Simulation summary

monoclinic AgBi8Cu7O8Se2S6 (No. 6) by r2SCAN+rVV10 => net magnetic moment 0.00 μB per atom